Calculated properties

| crystal | space group | theory | result |
|---|---|---|---|
| In | P63/mmc | DFT-r2SCAN | stiffness matrix element C11 49.6 GPa; stiffness matrix element C12 42.9 GPa; stiffness matrix element C13 35.6 GPa; stiffness matrix element C33 50.2 GPa; stiffness matrix element C44 2.8 GPa |
| C6H12CuN2O8 | Fdd2 | r2SCAN+rVV10 | stiffness matrix element C11 32.1 GPa; stiffness matrix element C12 18.8 GPa; stiffness matrix element C13 17.8 GPa; stiffness matrix element C22 50.7 GPa; stiffness matrix element C23 15.1 GPa; stiffness matrix element C33 79.7 GPa |
| CoMnSeO6 | C2/c | r2SCAN+U | stiffness matrix element C46 -19.3 GPa |
| Ba4P | Fdd2 | r2SCAN+rVV10 | stiffness matrix element C44 8.7 GPa; stiffness matrix element C55 5.1 GPa; stiffness matrix element C66 4.5 GPa |
| VBO3 | P21/m | r2SCAN+U | stiffness matrix element C46 0.4 GPa |
| CsTeSe3 | P21/c | r2SCAN+rVV10 | stiffness matrix element C44 15.0 GPa; stiffness matrix element C55 9.8 GPa; stiffness matrix element C66 7.2 GPa; stiffness matrix element C15 5.2 GPa; stiffness matrix element C25 0.0 GPa; stiffness matrix element C35 -0.6 GPa |
| scheelite HfGeO4 | - | DFT-r2SCAN | stiffness matrix element C11 443 GPa; stiffness matrix element C12 183 GPa; stiffness matrix element C13 144 GPa; stiffness matrix element C33 341 GPa; stiffness matrix element C44 84.1 GPa; stiffness matrix element C66 114 GPa |
| Ag2Au6In | C2/m | DFT-r2SCAN | stiffness matrix element C44 27.9 GPa; stiffness matrix element C55 21.9 GPa; stiffness matrix element C66 30.3 GPa; stiffness matrix element C15 12.1 GPa; stiffness matrix element C25 -3.2 GPa; stiffness matrix element C35 -11.9 GPa |
| Y2NiPtAl4 | Amm2 | DFT-r2SCAN | stiffness matrix element C44 53.6 GPa; stiffness matrix element C55 66.4 GPa; stiffness matrix element C66 101 GPa |
| Y2MnGe3 | Pmm2 | DFT-r2SCAN | stiffness matrix element C11 121 GPa; stiffness matrix element C12 38.1 GPa; stiffness matrix element C13 36.8 GPa; stiffness matrix element C22 133 GPa; stiffness matrix element C23 83.5 GPa; stiffness matrix element C33 167 GPa |
| La2Zr2O7 | C2/m | DFT-r2SCAN | stiffness matrix element C44 24.8 GPa; stiffness matrix element C55 37.7 GPa; stiffness matrix element C66 25.1 GPa; stiffness matrix element C15 -15.1 GPa; stiffness matrix element C25 27.3 GPa; stiffness matrix element C35 3.2 GPa |
| C6H4BrHgNO2 | C2/c | r2SCAN+rVV10 | stiffness matrix element C11 64.3 GPa; stiffness matrix element C12 21.0 GPa; stiffness matrix element C13 10.4 GPa; stiffness matrix element C22 25.8 GPa; stiffness matrix element C23 8.3 GPa; stiffness matrix element C33 21.7 GPa |